{"compound": "Sc3BiTe2", "space_group": "I4/mmm", "system": "(110) surface, 8.8 Å film", "method": "DFT-LDA", "density of states within about 0.2 eV of the Fermi level [states/eV per atom]": 0.583}
{"compound": "Ir2Ag6Ru", "space_group": "Immm", "method": "SevenNet-l3i5 (machine-learned potential)", "shear modulus (Hill average) [GPa]": 23.15, "Young's modulus (Hill average) [GPa]": 65.19, "highest zone-centre vibration of the computed cell [cm⁻¹]": 207.7, "Poisson's ratio (Hill average)": 0.408, "longitudinal speed of sound in a polycrystal [km/s]": 3.498, "transverse speed of sound in a polycrystal [km/s]": 1.378}
{"compound": "TiNiSi-type CoMnGe", "system": "(001)-oriented surface, 3.5 Å thick layer", "method": "PBEsol+DMFT", "largest lasting moment of a d shell in the paramagnet [μB]": 3.451, "largest instantaneous moment of a d shell [μB]": 3.624}
{"compound": "Rb2HgGeSe4", "space_group": "I-4", "system": "Sr substituting for Rb (8-fold site), 1 in 8", "method": "DFT (PBEsol)", "lattice constant a [Å]": 7.811, "lattice constant c [Å]": 8.269, "mean distance from the doped site to its 8 nearest neighbours [Å]": 3.409, "change in volume per atom [%]": -0.260}
{"compound": "Sn3HfS7Se", "space_group": "Cm", "system": "As_S (site 5 of 7), sublattice concentration 1/14", "method": "DFT (PBEsol)", "remark": "doubtful: it includes the strain energy of another functional's geometry", "substitution energy [eV]": 1.78}
{"compound": "CaRbSb", "system": "slab model of the (100) surface, ~11 Å thick, outermost Ca replaced by Ba", "method": "vdW-DF3-opt2", "ionization energy [eV]": 2.75}
{"compound": "Pt6Ge3Si", "space_group": "Amm2", "system": "(010)-oriented surface, 5.2 Å thick layer", "method": "DFT (PBEsol)", "surface energy [J/m2]": 1.36}
{"compound": "Zn5CdMg2O8", "space_group": "Pm", "method": "AM05", "formation energy [eV/atom]": -1.75}
{"compound": "Pd3Pt", "space_group": "I4/mmm", "system": "C_i (q = 0), cell size N_atoms = 32", "method": "r2SCAN meta-GGA", "largest shift of a host atom [Å]": 0.094}
{"compound": "In2Sb4O8BrCl", "space_group": "I4/mmm", "method": "DFT (PBEsol)", "hole mass (harmonic mean over directions) [m_e]": 0.669, "highest zone-centre vibration of the computed cell [cm⁻¹]": 574.5, "median energy of the optical transitions [eV]": 5.514}
{"compound": "CuSrO2", "space_group": "Cmcm", "method": "rVV10", "density of states within about 0.4 eV of the Fermi level [states/eV per atom]": 0.183}
{"compound": "GaCsSe2", "space_group": "C2/c", "system": "Bi_Se, sublattice concentration 1/16", "method": "r2SCAN meta-GGA", "substitution energy [eV]": 2.53}
{"compound": "Fe4NbB2", "space_group": "Cmmm", "system": "(100)-oriented surface, 8.4 Å thick layer", "method": "DFT (PBEsol)", "work function [eV]": 4.66}
{"compound": "MoY6O12", "space_group": "R-3", "system": "Ti_Y, sublattice concentration 1/12", "method": "WC", "remark": "doubtful: differences from other cells or methods may come from unequal k-meshes, smearings or other settings", "largest spin moment on one atom [μB]": 0.721}
{"compound": "AlAu4Y5", "space_group": "P4/mmm", "system": "(110)-oriented surface, 5.0 Å thick layer", "method": "DFT-LDA", "surface energy [J/m2]": 1.43}
{"compound": "IrCuK2H6", "space_group": "P-3m1", "system": "(11-20)-oriented surface, 5.6 Å thick layer", "method": "HSE06 hybrid DFT", "computed band gap [eV]": 2.75}